Relaxed structures from a DFT study of these cases:
- an N vacancy with added 2 H near the interface of Si3N4 on the polar faces of Al0.25Ga0.75N
- an N vacancy near the interface of Si3N4 on the polar faces of Al0.25Ga0.75N

They can include metastable forms and reference structures, such as a clean host or a free molecule. Learned potentials proposed many of the starting structures, and made any amorphous part.

A periodic cell (Al20Ga55H23N145Si50, charge -1), relaxed in r2SCAN:
293
Lattice="11.4786 0 0 -0.4415 11.4701 0 -0.3003 -0.2072 23.7841" pbc="T T T"
H 7.24 10.333 0.006
N 10.197 1.197 0.472
N 0.043 6.624 0.543
N 9.179 4.404 0.678
N 6.988 1.98 0.773
N 3.834 2.71 0.832
N 0.753 3.515 0.837
N 6.091 5.026 0.764
N 2.117 8.897 0.831
N 10.555 9.678 0.81
N 4.31 11.071 0.767
N 1.631 0.414 0.935
N 3.097 5.802 0.93
N 8.298 7.369 0.907
N 5.234 8.039 0.898
N 7.46 10.422 0.988
Ga 8.738 2.496 1.239
Ga 10.134 7.854 1.326
Al 9.24 10.966 1.302
Ga 6.533 0.28 1.424
Ga 3.356 0.888 1.429
Al 0.401 1.675 1.355
Ga 5.687 3.188 1.395
Ga 10.954 4.867 1.399
Ga 7.835 5.57 1.44
Al 4.757 6.266 1.443
Ga 1.79 7.047 1.374
Al 0.831 10.186 1.406
Ga 2.579 4.096 1.454
Ga 6.978 8.633 1.528
Ga 3.892 9.328 1.488
N 8.775 2.52 3.245
N 9.21 10.941 3.218
N 0.344 1.759 3.266
N 5.647 3.324 3.349
N 10.952 4.848 3.306
N 10.085 7.844 3.283
N 0.843 10.078 3.314
N 6.509 0.213 3.364
N 3.474 0.957 3.374
N 2.561 4.063 3.401
N 7.809 5.548 3.36
N 4.804 6.333 3.364
N 1.721 7.116 3.362
N 6.926 8.618 3.435
N 3.875 9.325 3.411
Ga 1.667 0.447 3.921
Ga 10.081 1.245 3.936
Ga 6.982 2.019 3.933
Al 3.021 5.837 3.934
Ga 10.527 9.653 3.925
Ga 3.886 2.757 3.985
Ga 0.789 3.523 3.97
Ga 9.189 4.29 3.951
Al 6.067 5.061 3.968
Ga -0.048 6.613 3.989
Ga 8.31 7.347 3.969
Al 5.193 8.084 4.009
Al 2.115 8.859 3.997
Ga 7.437 10.439 3.962
Ga 4.326 11.147 4.032
N 6.071 5.05 5.848
N 1.664 0.469 5.886
N 10.07 1.238 5.881
N 6.963 1.968 5.898
N 3.867 2.761 5.922
N 0.746 3.561 5.92
N 9.232 4.309 5.896
N 2.962 5.862 5.856
N -0.056 6.569 5.931
N 8.296 7.366 5.898
N 5.152 8.142 5.884
N 2.129 8.86 5.895
N 10.503 9.658 5.87
N 7.392 10.468 5.906
N 4.341 11.137 5.977
Al 6.517 0.223 6.533
Ga 8.739 2.508 6.518
Ga 5.64 3.267 6.537
Ga 2.542 4.064 6.528
Al 10.957 4.824 6.537
Ga 7.841 5.559 6.488
Ga 4.742 6.332 6.521
Al 1.681 7.113 6.522
Ga 10.079 7.874 6.52
Ga 6.937 8.658 6.496
Al 3.851 9.377 6.532
Ga 9.181 10.927 6.539
Ga 3.425 0.973 6.563
Ga 0.355 1.751 6.557
Ga 0.795 10.154 6.56
N 6.498 0.235 8.431
N 10.959 4.833 8.433
N 7.781 5.544 8.412
N 1.664 7.126 8.417
N 10.042 7.901 8.44
N 6.884 8.651 8.428
N 3.859 9.35 8.417
N 3.388 1.017 8.513
N 0.38 1.731 8.514
N 8.732 2.516 8.456
N 5.596 3.293 8.489
N 2.581 4.028 8.48
N 4.785 6.332 8.473
N 0.785 10.21 8.518
N 9.171 10.934 8.477
Ga 9.17 4.329 9.035
Ga 8.248 7.364 8.977
Al 5.16 8.113 9.03
Ga 10.063 1.245 9.121
Ga 6.954 2.013 9.098
Al 3.86 2.77 9.105
Ga 0.806 3.549 9.135
Al 6.063 5.044 9.051
Ga 2.972 5.84 9.102
Ga -0.107 6.653 9.107
Ga 7.394 10.427 9.085
Ga 4.27 11.15 9.074
Al 1.675 0.476 9.163
Ga 2.087 8.9 9.177
Ga 10.489 9.665 9.181
N 6.073 5.007 10.943
N 8.188 7.362 10.85
N 5.113 8.116 10.909
N 1.66 0.527 11.048
N 3.869 2.787 11
N 9.173 4.336 10.958
N 2.913 5.877 11.042
N 7.398 10.437 11.038
N 4.233 11.075 11.013
N 10.055 1.32 11.066
N 7.024 2.004 11.069
N 0.787 3.558 11.112
N -0.118 6.735 11.058
N 2.081 8.888 11.145
N 10.426 9.682 11.119
Ga 10.944 4.922 11.545
Ga 6.891 8.626 11.521
Ga 6.441 0.183 11.587
Al 8.777 2.604 11.596
Ga 5.634 3.235 11.623
Ga 7.811 5.621 11.564
Ga 4.735 6.296 11.564
Al 3.846 9.305 11.641
Ga 3.428 0.985 11.701
Al 0.343 1.755 11.662
Al 1.634 7.136 11.714
Ga 2.573 4.087 11.787
Ga 9.841 7.952 11.769
Ga 9.148 11.027 11.755
Ga 0.719 10.26 11.996
H -0.275 11.074 13.036
H 0.278 1.831 13.234
H 3.706 1.129 13.281
N 6.097 0.025 13.425
N 8.948 3.005 13.407
N 6.903 8.331 13.412
N 10.836 5.281 13.494
N 8.125 5.841 13.472
N 5.017 6.096 13.459
N 1.668 7.014 13.617
N 4.119 8.688 13.596
N 5.584 3.137 13.718
N 2.972 4.234 13.668
N 9.023 0.033 13.798
Si 8.41 7.555 13.777
H 6.563 3.378 13.916
H -0.004 4.566 13.895
H 10.83 7.977 13.914
N 1.698 9.731 13.932
Si 9.17 4.635 13.96
H 4.344 9.624 13.973
Si 5.501 7.602 14.054
Si 4.571 4.638 14.208
H 0.453 2.712 14.265
Si 0.106 6.777 14.255
H 9.336 11.008 14.318
Si 2.518 8.306 14.381
Si 5.606 1.349 14.451
Si 6.97 11.207 14.475
Si 8.849 1.751 14.565
N 0.572 3.416 15.025
N 7.268 1.405 15.146
Si 2.206 3.873 15.139
Si 0.933 10.567 15.108
N 1.544 0.784 15.372
N 9.238 4.35 15.624
N 8.62 7.946 15.565
N 10.708 10.608 15.572
N 3.404 2.708 15.721
N 4.686 0.444 15.787
N 10.116 1.831 15.766
N 5.777 7.633 15.767
N 6.634 10.181 15.773
N 4.749 4.809 15.944
Si 10.64 3.452 16.036
N -0.267 6.721 15.951
Si -0.082 0.783 16.122
Si 3.04 1.146 16.149
N 2.898 7.988 16.08
H 9.11 5.136 16.249
Si 7.141 8.592 16.23
N 2.005 5.211 16.295
Si 9.883 7.58 16.705
Si 4.576 3.318 16.843
Si 4.474 7.905 16.794
N 1.357 10.031 16.794
Si 5.314 10.847 16.775
H 6.461 2.043 16.918
Si 3.512 5.38 17.068
Si 0.565 5.678 17.081
Si -0.293 10.193 17.183
N 4.32 9.555 17.418
N -0.379 4.161 17.503
Si 2.574 9.139 17.463
N 5.745 2.349 17.585
H 6.845 6.021 17.671
N 2.619 1.342 17.799
N 10.376 8.888 17.798
N -0.113 0.317 17.871
N 9.428 6.439 17.91
N 6.909 0.108 18.03
N 4.157 6.662 17.983
N 7.17 8.748 17.97
N 3.551 3.986 18.071
H 2.055 0.61 18.203
H 8.772 2.107 18.496
N 0.656 6.696 18.496
Si 7.964 5.979 18.623
Si 7.428 10.34 18.716
Si 2.703 2.723 18.796
Si 10.081 3.853 18.93
Si 5.97 1.26 19.006
N 9.647 2.176 19.01
N 8.381 4.418 19.19
Si 10.588 6.49 19.218
N 2.159 8.818 19.208
Si 10.394 0.664 19.281
N 9.025 10.642 19.363
Si 6.545 8.114 19.543
Si 10.157 9.268 19.49
Si 4.324 6.26 19.698
N 5.018 -0.067 19.81
N 1.321 3.017 19.825
Si 1.648 7.248 19.832
N 10.936 4.957 19.95
N 3.824 2.297 20.001
N 5.465 4.886 20.041
N 7.533 6.847 20.08
N 4.945 7.915 20.132
N 6.677 9.739 20.15
N 6.43 2.465 20.233
N 2.614 5.846 20.161
N 9.936 7.747 20.172
Si 7.133 4.042 20.292
N 2.173 0.302 20.371
Si 1.757 10.045 20.433
Si 1.144 4.64 20.477
N 0.012 9.867 20.452
Si 3.806 0.732 20.65
Si 4.924 3.351 20.619
Si 4.822 9.724 20.648
Si 1.155 1.582 20.909
N 11.017 0.92 21.005
H -0.351 10.679 20.967
Si 8.721 7.355 21.313
N 0.739 7.36 21.448
H 0.2 8.225 21.395
N 3.178 9.866 21.528
Si 7.295 10.078 21.755
N 8.395 0.268 22.001
N 7.367 4.316 22.035
N 0.791 4.818 22.191
N 9.564 6.018 22.218
N 8.233 8.729 22.165
H 7.586 0.809 22.328
N 4.098 0.933 22.331
N 4.531 3.636 22.273
N 5.568 10.143 22.251
Si 9.827 1.247 22.37
N 1.686 2.286 22.397
N 10.122 3.026 22.376
H 5.49 6.137 22.392
Si -0.146 6.232 22.51
Si 8.973 4.396 22.689
Si 5.78 4.746 22.793
Si 4.08 10.818 22.803
Si 3.44 2.404 22.895
Si 0.384 3.338 22.898
H 1.89 8.665 23.594
H 10.199 9.443 23.57
H 7.944 7.32 23.679
H 4.959 7.887 23.661

A periodic cell (Al20Ga55H23N145Si50, charge -1), relaxed in r2SCAN:
293
Lattice="11.4786 0 0 -0.4415 11.4701 0 -0.3003 -0.2072 23.7841" pbc="T T T"
H 7.278 10.308 0.002
N 10.201 1.197 0.469
N 0.043 6.624 0.546
N 9.179 4.404 0.677
N 6.996 1.974 0.771
N 3.838 2.709 0.833
N 0.754 3.516 0.839
N 6.097 5.021 0.768
N 2.126 8.888 0.827
N 10.564 9.672 0.809
N 4.311 11.071 0.761
N 1.638 0.408 0.932
N 3.104 5.793 0.934
N 8.305 7.362 0.91
N 5.243 8.031 0.897
N 7.471 10.414 0.988
Ga 8.745 2.491 1.24
Ga 10.141 7.849 1.328
Al 9.251 10.96 1.302
Ga 6.541 0.271 1.413
Ga 3.363 0.885 1.426
Al 0.409 1.671 1.351
Ga 5.694 3.179 1.395
Ga 10.954 4.862 1.402
Ga 7.84 5.563 1.446
Al 4.764 6.258 1.446
Ga 1.796 7.038 1.37
Al 0.842 10.179 1.403
Ga 2.583 4.087 1.46
Ga 6.987 8.625 1.528
Ga 3.902 9.323 1.48
N 8.791 2.499 3.245
N 9.228 10.923 3.217
N 0.358 1.74 3.264
N 10.964 4.826 3.309
N 10.102 7.825 3.283
N 0.862 10.061 3.311
N 6.527 0.194 3.358
N 3.491 0.94 3.372
N 5.662 3.303 3.35
N 2.574 4.04 3.404
N 7.825 5.527 3.364
N 4.822 6.311 3.365
N 1.737 7.094 3.361
N 6.945 8.599 3.434
N 3.895 9.306 3.403
Ga 1.684 0.431 3.917
Ga 10.098 1.225 3.941
Ga 7 1.998 3.933
Al 3.039 5.812 3.93
Ga 10.546 9.633 3.922
Ga 3.903 2.736 3.989
Ga 0.802 3.5 3.974
Ga 9.204 4.266 3.957
Al 6.085 5.037 3.97
Ga -0.032 6.588 3.986
Ga 8.327 7.325 3.967
Al 5.213 8.063 4.002
Al 2.137 8.837 3.988
Ga 7.456 10.421 3.96
Ga 4.344 11.129 4.026
N 6.098 5.015 5.849
N 1.69 0.444 5.883
N 10.095 1.203 5.888
N 6.989 1.939 5.899
N 3.892 2.727 5.928
N 0.768 3.52 5.926
N 9.255 4.27 5.902
N 2.989 5.821 5.851
N -0.03 6.526 5.927
N 8.323 7.33 5.895
N 5.182 8.108 5.875
N 2.163 8.823 5.884
N 10.534 9.624 5.866
N 7.42 10.439 5.905
N 4.367 11.11 5.972
Al 6.545 0.195 6.532
Ga 8.765 2.469 6.533
Ga 5.667 3.233 6.543
Ga 2.562 4.025 6.531
Al 10.98 4.781 6.543
Ga 7.869 5.522 6.493
Ga 4.769 6.297 6.511
Al 1.709 7.071 6.502
Ga 10.109 7.835 6.508
Ga 6.969 8.626 6.487
Al 3.889 9.347 6.517
Ga 0.834 10.122 6.535
Ga 9.211 10.891 6.545
Ga 3.449 0.939 6.569
Ga 0.376 1.712 6.575
N 6.532 0.202 8.427
N 10.986 4.772 8.441
N 7.817 5.497 8.418
N 1.701 7.068 8.394
N 10.086 7.845 8.425
N 6.926 8.607 8.414
N 3.916 9.314 8.401
N 3.415 0.971 8.527
N 0.404 1.67 8.543
N 8.765 2.46 8.472
N 5.624 3.252 8.496
N 2.598 3.974 8.486
N 4.816 6.287 8.461
N 0.858 10.164 8.486
N 9.22 10.869 8.485
Al 6.095 5.005 9.05
Ga 8.29 7.323 8.968
Al 5.208 8.066 9.009
Ga 6.987 1.973 9.122
Al 3.888 2.726 9.108
Ga 9.197 4.271 9.06
Ga 3.007 5.785 9.088
Ga -0.07 6.592 9.094
Ga 2.152 8.833 9.11
Ga 10.575 9.601 9.142
Ga 7.425 10.388 9.08
Ga 4.316 11.114 9.081
Al 1.706 0.418 9.17
Ga 10.079 1.176 9.168
Ga 0.825 3.489 9.157
N 8.244 7.33 10.841
N 6.1 4.977 10.94
N 5.168 8.064 10.883
N 3.883 2.732 11.002
N 9.195 4.268 10.985
N 2.95 5.803 11.025
N -0.062 6.649 11.033
N 7.417 10.399 11.016
N 4.276 11.04 11.026
N 1.673 0.413 11.095
N 10.058 1.206 11.117
N 7.043 1.974 11.09
N 2.199 8.773 11.075
N 10.637 9.583 11.058
N 0.796 3.468 11.157
Ga 4.765 6.262 11.549
Ga 6.936 8.594 11.504
Ga 6.492 0.158 11.641
Ga 5.651 3.211 11.627
Ga 10.957 4.865 11.568
Ga 7.839 5.588 11.566
Al 3.929 9.259 11.597
Ga 3.461 0.938 11.72
Al 0.336 1.663 11.682
Al 8.798 2.527 11.677
Al 1.679 7.048 11.684
Ga 2.59 4.027 11.785
Ga 9.909 7.894 11.768
Ga 0.916 10.051 11.816
Ga 9.208 10.821 11.783
H 9.375 9.938 13.077
H 3.672 1.141 13.304
H 0.262 1.539 13.267
N 6.891 8.338 13.391
N 6.06 0.122 13.472
N 8.918 3.055 13.469
N 10.81 5.336 13.502
N 8.064 5.848 13.48
N 4.973 6.141 13.453
N 1.64 7.072 13.582
N 4.088 8.759 13.559
N 5.531 3.198 13.689
N 2.944 4.261 13.66
Si 8.399 7.561 13.76
N 1.546 9.812 13.82
H 6.509 3.42 13.913
H -0.036 4.627 13.933
H 10.853 8.096 13.949
H 4.339 9.696 13.921
N 8.891 0.301 14.037
Si 9.14 4.684 13.978
Si 5.478 7.644 14.033
Si 4.541 4.682 14.198
Si 0.074 6.847 14.24
H 0.409 2.703 14.288
Si 2.467 8.388 14.314
H 9.242 11.201 14.317
Si 5.501 1.431 14.478
Si 7.342 -0.105 14.583
Si 8.736 1.891 14.723
N 0.537 3.44 14.999
Si 2.177 3.898 15.124
Si 0.884 10.63 15.103
N 7.104 1.568 15.263
N 1.5 0.839 15.391
N 9.226 4.418 15.646
N 8.587 7.985 15.554
N 10.668 10.677 15.558
N 3.382 2.734 15.717
N 5.74 7.684 15.747
N 4.603 0.454 15.809
N 6.562 10.234 15.788
N 10.065 1.923 15.886
N 4.717 4.837 15.938
N -0.292 6.772 15.941
N 2.859 8.077 16.016
Si -0.139 0.84 16.15
Si 10.628 3.52 16.057
Si 2.994 1.181 16.175
Si 7.106 8.648 16.211
H 9.082 5.195 16.277
N 1.972 5.254 16.262
Si 9.848 7.622 16.695
Si 4.427 7.951 16.76
N 1.315 10.055 16.753
Si 5.251 10.879 16.794
H 6.39 2.067 16.908
Si 4.544 3.352 16.851
Si 3.473 5.411 17.048
Si 0.545 5.735 17.071
Si -0.335 10.23 17.163
Si 2.535 9.178 17.45
N 4.275 9.579 17.435
N -0.374 4.223 17.514
N 5.689 2.373 17.603
H 6.822 6.052 17.669
N 2.558 1.391 17.814
N 10.344 8.928 17.789
N -0.133 0.338 17.884
N 9.404 6.477 17.903
N 6.875 0.139 18.037
N 4.092 6.71 17.951
N 7.146 8.782 17.958
N 3.504 4.029 18.065
H 1.955 0.681 18.203
H 8.789 2.147 18.473
N 0.634 6.745 18.487
Si 7.944 6.011 18.619
Si 7.401 10.373 18.71
Si 2.668 2.767 18.807
Si 10.074 3.892 18.938
Si 5.946 1.293 19.009
N 9.642 2.215 19.025
N 8.367 4.451 19.185
Si 10.568 6.53 19.209
N 2.12 8.859 19.194
Si 10.373 0.694 19.294
N 8.997 10.676 19.365
Si 6.524 8.142 19.528
Si 10.133 9.305 19.485
Si 4.293 6.295 19.674
N 4.991 -0.035 19.807
N 1.289 3.052 19.837
Si 1.622 7.287 19.827
N 3.793 2.337 20.008
N 5.439 4.92 20.026
N 10.92 5.004 19.954
N 7.513 6.878 20.075
N 4.92 7.94 20.109
N 6.654 9.764 20.143
N 6.408 2.498 20.234
N 2.588 5.883 20.155
N 9.914 7.781 20.166
Si 7.118 4.07 20.286
N 2.151 0.333 20.374
Si 1.732 10.078 20.431
Si 1.124 4.677 20.482
N -0.012 9.896 20.455
Si 3.784 0.766 20.647
Si 4.904 3.387 20.616
Si 4.799 9.751 20.635
Si 1.137 1.61 20.916
N 11.001 0.941 21.012
H -0.376 10.703 20.977
Si 8.701 7.384 21.309
N 0.717 7.388 21.448
H 0.173 8.251 21.398
N 3.155 9.884 21.52
Si 7.273 10.103 21.747
N 8.377 0.291 22.003
N 7.359 4.337 22.031
N 0.778 4.841 22.195
N 9.549 6.044 22.221
N 8.214 8.756 22.163
N 5.548 10.16 22.241
H 7.571 0.831 22.34
N 4.085 0.949 22.329
N 4.522 3.657 22.276
Si 9.815 1.263 22.373
N 1.679 2.308 22.401
N 10.117 3.044 22.378
H 5.485 6.15 22.404
Si -0.161 6.253 22.51
Si 8.965 4.414 22.688
Si 5.777 4.757 22.8
Si 4.064 10.831 22.795
Si 3.435 2.419 22.896
Si 0.378 3.357 22.901
H 1.897 8.655 23.589
H 10.208 9.439 23.569
H 7.951 7.3 23.682
H 4.971 7.875 23.66

A periodic cell (Al20Ga55H23N145Si50, charge +3), relaxed in r2SCAN:
293
Lattice="11.4786 0 0 -0.4415 11.4701 0 -0.3003 -0.2072 23.7841" pbc="T T T"
H 7.319 10.3 0.023
N 10.188 1.199 0.48
N 0.03 6.635 0.559
N 9.163 4.409 0.686
N 6.986 1.986 0.782
N 3.828 2.72 0.835
N 6.082 5.032 0.769
N 2.123 8.901 0.848
N 10.56 9.683 0.83
N 4.295 11.092 0.765
N 0.738 3.522 0.854
N 8.301 7.374 0.934
N 5.242 8.049 0.917
N 1.633 0.421 0.953
N 3.096 5.809 0.957
N 7.469 10.423 1.013
Ga 8.735 2.5 1.248
Ga 10.135 7.864 1.347
Al 9.25 10.969 1.325
Ga 6.535 0.279 1.413
Ga 3.356 0.9 1.442
Al 0.399 1.679 1.363
Ga 5.685 3.192 1.401
Ga 10.941 4.874 1.413
Ga 1.789 7.054 1.382
Al 0.839 10.191 1.419
Ga 2.573 4.101 1.463
Ga 7.829 5.576 1.453
Al 4.759 6.277 1.456
Ga 3.901 9.34 1.492
Ga 6.984 8.635 1.553
N 9.235 10.942 3.244
N 0.362 1.759 3.282
N 8.796 2.519 3.259
N 10.969 4.851 3.326
N 10.108 7.848 3.308
N 0.866 10.081 3.334
N 6.534 0.21 3.369
N 3.497 0.96 3.39
N 5.668 3.326 3.363
N 2.581 4.06 3.414
N 7.831 5.551 3.38
N 4.83 6.333 3.382
N 1.741 7.118 3.385
N 3.904 9.328 3.424
N 6.956 8.617 3.466
Ga 1.691 0.45 3.914
Ga 10.103 1.247 3.943
Ga 7.004 2.017 3.923
Al 3.049 5.834 3.922
Ga 10.555 9.655 3.933
Ga 3.91 2.759 3.985
Ga 0.81 3.521 3.965
Ga 9.208 4.289 3.953
Al 6.094 5.061 3.976
Ga -0.025 6.615 3.994
Ga 8.34 7.347 3.98
Al 5.222 8.084 4.013
Al 2.145 8.862 3.996
Ga 7.462 10.441 3.963
Ga 4.353 11.149 4.027
N 1.709 0.466 5.9
N 10.113 1.234 5.905
N 7.006 1.964 5.907
N 3.914 2.757 5.939
N 0.791 3.548 5.932
N 9.271 4.304 5.915
N 6.125 5.048 5.873
N 3.014 5.85 5.863
N 8.354 7.365 5.932
N 5.205 8.134 5.905
N 2.178 8.859 5.91
N 10.552 9.657 5.899
N 7.439 10.463 5.927
N -0.015 6.566 5.96
N 4.386 11.137 5.992
Al 6.565 0.222 6.52
Ga 3.47 0.97 6.548
Ga 0.401 1.741 6.549
Ga 8.778 2.505 6.507
Ga 5.689 3.26 6.523
Ga 2.587 4.055 6.51
Al 11.002 4.808 6.517
Ga 7.895 5.558 6.489
Ga 4.792 6.323 6.505
Al 1.738 7.103 6.488
Ga 10.134 7.879 6.527
Ga 6.993 8.654 6.486
Al 3.908 9.376 6.514
Ga 0.85 10.154 6.538
Ga 9.226 10.925 6.531
N 6.564 0.226 8.439
N 11.026 4.802 8.432
N 7.865 5.555 8.448
N 1.749 7.103 8.4
N 3.941 9.339 8.419
N 3.446 1.009 8.528
N 0.442 1.703 8.54
N 8.786 2.512 8.467
N 5.663 3.286 8.502
N 2.638 4.012 8.492
N 4.857 6.317 8.491
N 10.136 7.917 8.508
N 6.969 8.636 8.45
N 0.871 10.201 8.539
N 9.236 10.925 8.504
Ga 9.243 4.311 9.018
Al 6.144 5.03 9.026
Ga -0.006 6.602 9.017
Ga 8.328 7.368 8.972
Al 5.245 8.102 8.994
Ga 4.336 11.149 9.036
Ga 10.113 1.246 9.104
Ga 7.014 2.002 9.086
Al 3.929 2.76 9.078
Ga 0.869 3.514 9.11
Ga 3.048 5.817 9.063
Ga 2.176 8.869 9.101
Ga 7.452 10.421 9.065
Al 1.748 0.465 9.16
Ga 10.586 9.717 9.155
N 8.366 7.394 10.919
N 5.237 8.097 10.902
N 3.942 2.769 10.999
N 9.273 4.322 10.969
N 6.189 5.011 10.95
N 3.004 5.849 11.046
N 0.012 6.663 11.004
N 7.46 10.416 11.042
N 4.295 11.062 10.994
N 1.73 0.462 11.113
N 10.101 1.301 11.061
N 7.085 1.986 11.085
N 0.852 3.496 11.131
N 2.206 8.815 11.093
N 10.581 9.759 11.28
Ga 4.827 6.283 11.447
Ga 10.117 7.923 11.43
Ga 11.04 4.872 11.547
Ga 7.951 5.611 11.512
Ga 6.997 8.618 11.522
Ga 6.497 0.169 11.585
Al 0.38 1.706 11.65
Al 8.833 2.589 11.593
Ga 5.712 3.227 11.604
Al 3.956 9.289 11.561
Ga 3.526 0.975 11.672
Ga 2.63 4.046 11.721
Al 1.722 7.09 11.68
Ga 9.139 11.053 11.764
Ga 0.985 10.135 11.871
H 0.245 1.479 13.225
H 3.91 1.175 13.309
H 9.622 8.012 13.332
N 6.074 -0.07 13.408
N 9.004 2.989 13.406
H 6.208 5.77 13.421
N 6.948 8.266 13.42
N 10.988 5.178 13.544
N 8.208 5.819 13.468
N 5.202 6.038 13.45
N 2.901 4.29 13.627
N 1.607 7.129 13.582
N 4.102 8.711 13.55
N 5.553 3.157 13.71
N 9.011 0.014 13.802
H -0.014 4.293 13.82
N 1.585 9.824 13.818
H 4.379 9.662 13.879
H 6.517 3.372 13.987
Si 9.252 4.594 13.975
Si 8.338 7.451 13.995
Si 5.484 7.7 14.078
Si 4.493 4.556 14.212
H 0.389 2.474 14.337
Si 2.47 8.421 14.332
Si 5.498 1.283 14.381
H 9.309 11 14.361
Si 6.943 11.211 14.482
Si 8.807 1.739 14.564
Si 0.579 6.274 14.585
N 0.514 3.244 15.014
N 7.201 1.413 15.071
Si 2.129 3.755 15.057
Si 0.886 10.571 15.123
N 1.498 0.768 15.377
N 10.663 10.588 15.546
N 9.234 4.334 15.633
N 3.35 2.696 15.659
N 8.525 7.914 15.661
N 4.622 0.429 15.763
N 10.035 1.783 15.805
N 5.719 7.658 15.767
N 6.587 10.19 15.779
N 4.59 4.863 15.905
N -0.348 6.761 15.937
N 1.742 5.305 15.995
N 2.836 8.012 15.998
Si 10.589 3.382 16.074
Si -0.141 0.757 16.154
Si 2.993 1.136 16.153
H 9.09 5.105 16.275
Si 7.067 8.626 16.301
Si 4.424 3.38 16.846
Si 9.824 7.59 16.765
Si 4.392 7.932 16.773
N 1.3 9.985 16.754
Si 5.26 10.873 16.786
H 6.325 2.156 16.912
Si 3.307 5.475 16.945
Si 0.39 5.665 17.143
Si -0.348 10.173 17.183
N 4.249 9.567 17.39
N 11.063 4.13 17.517
Si 2.516 9.146 17.501
N 5.586 2.405 17.577
H 6.819 6.041 17.662
N 2.531 1.377 17.775
N 10.317 8.889 17.815
N -0.155 0.289 17.872
N 3.244 4.063 17.93
N 9.403 6.416 17.929
N 3.978 6.695 17.926
N 6.828 0.149 18.018
N 7.102 8.776 18
H 2.015 0.627 18.212
N 0.602 6.697 18.497
H 8.701 2.1 18.557
Si 7.916 5.979 18.644
Si 7.351 10.38 18.738
Si 2.572 2.755 18.786
Si 5.864 1.295 19.002
N 9.612 2.17 19.003
Si 10.022 3.842 18.978
N 8.33 4.412 19.189
N 2.08 8.833 19.206
Si 10.349 0.66 19.308
Si 10.537 6.5 19.273
N 8.96 10.656 19.36
Si 10.089 9.287 19.52
Si 6.488 8.126 19.573
Si 4.244 6.266 19.671
N 4.932 -0.047 19.777
N 1.233 3.022 19.844
N 3.776 2.343 19.918
Si 1.594 7.259 19.858
N 5.386 4.896 19.961
N 10.889 4.962 19.959
N 7.482 6.854 20.085
N 4.87 7.918 20.084
N 6.363 2.479 20.217
N 2.554 5.853 20.164
N 9.868 7.764 20.185
N 6.604 9.762 20.157
N 2.112 0.33 20.349
Si 7.082 4.038 20.296
Si 1.697 10.073 20.449
Si 1.093 4.646 20.511
N -0.048 9.883 20.462
Si 3.74 0.777 20.623
Si 4.858 3.384 20.604
Si 4.75 9.749 20.649
Si 1.093 1.587 20.936
N 10.964 0.914 21.018
H -0.413 10.687 20.992
Si 8.661 7.366 21.342
N 0.678 7.366 21.437
H 0.144 8.235 21.395
N 3.112 9.88 21.523
Si 7.225 10.103 21.77
N 8.339 0.284 22.016
N 7.324 4.323 22.026
N 0.746 4.831 22.209
N 9.522 6.031 22.229
N 8.161 8.746 22.165
N 5.499 10.161 22.241
N 4.051 0.961 22.299
N 4.481 3.66 22.256
H 7.537 0.829 22.356
Si 9.78 1.25 22.397
N 1.647 2.3 22.405
N 10.087 3.031 22.38
H 5.452 6.138 22.378
Si -0.188 6.244 22.538
Si 8.935 4.4 22.697
Si 5.744 4.754 22.805
Si 4.026 10.846 22.801
Si 3.405 2.422 22.903
Si 0.345 3.346 22.919
H 1.897 8.673 23.61
H 10.216 9.456 23.59
H 7.941 7.321 23.707
H 4.976 7.898 23.68
